First-principles data

At the HSE06 on r²SCAN+rVV10 geometries level, polar orthorhombic (Pca21) HfO2 with Si on 3.12% of the cation sites and Sn on 3.12% of the cation sites (0 GPa, one Hf30SiSnO64 quasirandom supercell, spatially uniform +P to −P switching, tetragonal pathway) (remark: not checked against measurements; the tetragonal structure is distorted) shows a polarisation switching barrier of 40.0 meV per formula unit.